Within r²SCAN, YLuCuO$_{2}$ [I4mm] is found to have a ΔH$_{f}$ of -2.49 eV atom⁻¹.
CdZnGaAl2 [I4mm] was studied in r²SCAN-L (remark: doubtful: it includes the strain energy of another functional's geometry), where its ΔH$_{f}$ equals 0.06 eV atom⁻¹.
Within r²SCAN+D3(BJ)+SOC, TiIrGe [P6$_{3}$/mmc] is found to have a ΔH$_{f}$ of -0.74 eV atom⁻¹.
Within N12, Zn$_{4}$S$_{3}$Te [Cm] is found to have a ΔH$_{f}$ of -0.61 eV atom⁻¹.
Within MACE-MPA-0 (machine-learned potential), Li$_{2}$BaCaAs$_{2}$ [P-3m1] is found to have a ΔH$_{f}$ of -1.02 eV atom⁻¹.
Within vdW-DF2, KNaIn$_{2}$Si$_{2}$ [P4mm] is found to have a ΔH$_{f}$ of 0.06 eV atom⁻¹.
Na$_{2}$CdZn$_{3}$AlGaSe$_{8}$ [P1] was studied in HSE, where its ΔH$_{f}$ equals -0.94 eV atom⁻¹.
Within GGA-PBEsol, Li$_{2}$MgSiSe$_{3}$S [P1] is found to have a ΔH$_{f}$ of -1.01 eV atom⁻¹.
BiSbAlS4Cl [Cm] was studied in SevenNet-l3i5+D3(BJ) (machine-learned potential), where its ΔH$_{f}$ equals -0.80 eV atom⁻¹.
Cd2MgS2Te [P3m1] was studied in DFT-LDA, where its ΔH$_{f}$ equals -0.78 eV atom⁻¹.
KCP [Cc] was studied in LAK, where its ΔH$_{f}$ equals 0.38 eV atom⁻¹.
Mg2Cu3S4Te [R3m] was studied in GGA-PBEsol, where its ΔH$_{f}$ equals -0.47 eV atom⁻¹.